We ran SevenNet-0 (machine-learned potential) on trigonal Sn6Cu5Au (P-3m1) and found that its E_form is -0.1 eV atom⁻¹.
When the (010) facet of orthorhombic Zn2MgTe3 (Cmc21) (11.4 Å film) is calculated with r²SCAN+SOC (remark: doubtful: it includes the strain energy of another functional's geometry), the surface formation energy is 0.4 J/m².